At the r2SCAN + spin-orbit coupling level, electrons in La2OS2 (P21/c) shows a maximum power factor divided by relaxation time at 300 K of 13 ×10¹⁰ W/(m K² s), a maximum power factor divided by relaxation time at 600 K of 23 ×10¹⁰ W/(m K² s) and a maximum power factor divided by relaxation time at 900 K of 26 ×10¹⁰ W/(m K² s). At the HSE06 + spin-orbit coupling level, electron carriers in InGa₇O₁₂ (P-1) shows a maximum power factor divided by relaxation time at 300 K of 2.1 ×10¹⁰ W/(m K² s), a maximum power factor divided by relaxation time at 600 K of 5.9 ×10¹⁰ W/(m K² s) and a maximum power factor divided by relaxation time at 900 K of 11 ×10¹⁰ W/(m K² s). At the r2SCAN + spin-orbit coupling level, electrons in YAG (Y3Al5O12) (Ia-3d) shows a maximum power factor divided by relaxation time at 300 K of 4.2 ×10¹⁰ W/(m K² s), a maximum power factor divided by relaxation time at 600 K of 12 ×10¹⁰ W/(m K² s) and a maximum power factor divided by relaxation time at 900 K of 16 ×10¹⁰ W/(m K² s). At the HSE06 + spin-orbit coupling level, electron carriers in BaCaMgAsP (Cmc2₁) shows a highest power factor normalised by the relaxation time at 600 K with a Seebeck coefficient of magnitude no less than 100 microvolts per K of 10 ×10¹⁰ W/(m K² s) and a highest power factor normalised by the relaxation time at 900 K with a Seebeck coefficient of magnitude no less than 100 microvolts per K of 21 ×10¹⁰ W/(m K² s). At the HSE06 hybrid DFT level, hole transport in barium holmium tantalate (I4/m) shows a maximum power factor divided by relaxation time at 300 K of 36 ×10¹⁰ W/(m K² s), a maximum power factor divided by relaxation time at 600 K of 62 ×10¹⁰ W/(m K² s) and a maximum power factor divided by relaxation time at 900 K of 75 ×10¹⁰ W/(m K² s). At the HSE06 + spin-orbit coupling level, hole transport in pyrite-type zinc disulfide shows a maximum power factor divided by relaxation time at 300 K of 16 ×10¹⁰ W/(m K² s), a maximum power factor divided by relaxation time at 600 K of 41 ×10¹⁰ W/(m K² s) and a maximum power factor divided by relaxation time at 900 K of 70 ×10¹⁰ W/(m K² s). According to HSE06 hybrid DFT, hole transport in double perovskite barium holmium niobate has a maximum power factor divided by relaxation time at 300 K of 35 ×10¹⁰ W/(m K² s), a maximum power factor divided by relaxation time at 600 K of 63 ×10¹⁰ W/(m K² s) and a maximum power factor divided by relaxation time at 900 K of 79 ×10¹⁰ W/(m K² s). At the HSE06 + spin-orbit coupling level, electron carriers in SrBr₂·H₂O (Pnma) shows a highest power factor normalised by the relaxation time at 900 K with a Seebeck coefficient of magnitude no less than 100 microvolts per K of 13 ×10¹⁰ W/(m K² s).